Computed values

With r2SCAN+U, we obtain for MgMnF6 (space group P-31c) a largest sphere-integrated spin magnetic moment of 2.49 μB, an average spin splitting within 1 eV below the valence band maximum of 0.011 eV, a mean spin splitting ⟨ΔEs⟩ of the empty bands (lowest 1 eV) of 0.002 eV and a min E(other magnetic orders) − min E(altermagnetic orders) of 0.2 meV per magnetic atom.
With r2SCAN meta-GGA, we obtain for VW4Cr5 (space group P4/mmm) a mean imaginary dielectric constant ε₂ due to interband transitions at wavelengths of 800 to 2500 nm of 35.
With r2SCAN+rVV10, we obtain for C4H6O7Sr (space group P2_1) a me* at 4° from c of 6.0 m0, an electron effective mass along the b axis of 7.9 m0 and an electron eff. mass (4° off the (100) normal) of 12 m0.
Calculations on RbAcSiO4 (space group P2_1/m) with r2SCAN shifted to the HSE06 gap yield a zero-frequency electronic refractive index of 1.67, an electronic contribution to the dielectric constant of 2.79, a n at 589 nm of 1.69, a static electronic birefringence of 0.035, a birefringence (λ = 589 nm) of 0.036 and an Abbe no. of 58.
Calculations on C2H6TeI2 (space group C2/c) with r2SCAN+rVV10 yield an elastic constant C46 of -3.5 GPa.
With r2SCAN meta-GGA, we obtain for In2Ga4Sn3 (space group C2/m) a Re(ε) at 633 nm of -39 and an ε2 at 633 nm of 25.
Calculations on BaMoO4 (space group I41/amd) with HSE06 hybrid DFT yield a calculated energy band gap of 5.42 eV. In the lab, BaMoO4 (scheelite, I41/a) shows an optical gap of 4.47 eV (powder, ball-milled 30 min at 850 rpm, crystallite size 27 nm, UV-Vis absorption).
With r2SCAN meta-GGA, we obtain for Zr3Ni2AuAl3 (space group P-62m) an absorptive part of the interband relative permittivity at 0.5 eV of 53, an absorptive part of the interband relative permittivity at 0.75 eV of 38, an absorptive part of the interband relative permittivity at 1 eV of 31, an absorptive part of the interband relative permittivity at 1.25 eV of 38, an absorptive part of the interband relative permittivity at 1.5 eV of 32 and an absorptive part of the interband relative permittivity at 2 eV of 24.
Calculations on the Mössbauer signal from 193Ir nuclei in Ba2IrPdGa6 (space group R-3m) with r2SCAN meta-GGA yield an Ir isomer shift relative to Ir metal of -0.02 mm/s.
Calculations on Ta6NbRu2 (space group C2/m) with r2SCAN meta-GGA yield an average Bader charge of Ta of 0.33 e, an average Bader charge of Nb of 0.66 e and an average Bader charge of Ru of -1.32 e.
With r2SCAN+rVV10, we obtain for Ba2Pd (space group P6_3mc) an average Bader charge of Ba of 0.81 e and an average Bader charge of Pd of -1.62 e.
Calculations on Y2ZrZn (space group P4/mmm) with r2SCAN meta-GGA yield an unscreened Drude ħω_p of 2.45 eV, a minimum Drude plasma frequency over polarization directions of 2.03 eV, a lowest plasmon energy ħω_pl of 13.56 eV, a plasmonic quality factor −ε1/ε2 at 633 nm of 0.10, an opaque-surface solar absorptance α_sol of 41 % and a T_vis of a 10 nm film of 28 %.
Calculations on La2Ru3RhSi4 (space group P-4m2) with r2SCAN meta-GGA yield a bulk modulus of 127 GPa.
Calculations on ScPdCu (space group Cmcm) with r2SCAN meta-GGA yield a volume-specific absorption cross-section σ_abs/V of a small sphere in H₂O (400–700 nm) of 19 μm²/μm³ and a volume-specific absorption cross-section σ_abs/V of a small sphere in H₂O (700–1350 nm) of 6.8 μm²/μm³.
With r2SCAN+rVV10, we obtain for La8P3Te4Se (space group R-3m) a minimum La–P interatomic distance of 2.97 Å, a minimum La–Se interatomic distance of 3.05 Å and a minimum La–Te interatomic distance of 3.22 Å.
Calculations on KTlSc2S4 (space group P-6m2) with r2SCAN with spin–orbit coupling yield a spin-splitting energy ΔE (VB) of 0.00 meV and a spin-orbit-induced spin splitting in the conduction band of 630 meV.